DFT results

Nb(CH3)3Cl2 on Si-terminated NbSi2(10-12) with 7.8 Cl atoms per nm² preadsorbed, in-plane cell area 1.53 nm² by rev-vdW-DF2 (remark: the surface itself rearranges; an adsorbed state may be short-lived; the layer has a lower arrangement that the search missed) → Bader charge on the adsorbate (net) 0.01 e, adsorbate-induced work function change -0.09 eV, largest harmonic frequency of the adsorbed species 3045 1/cm
MoSi2 (molybdenum disilicide) (space group I4/mmm, No. 139), V_Mo–F complex, F coordination: 1 Si, incl. E_f(V_Mo) vs. elemental Mo, F source: F2 gas by r2SCAN (remark: not checked against measurements; vacancy energies converge slowly with the cell's size in this crystal) → heat of solution without zero-point correction 2.05 eV, solution energy E_sol including zero-point energy 2.08 eV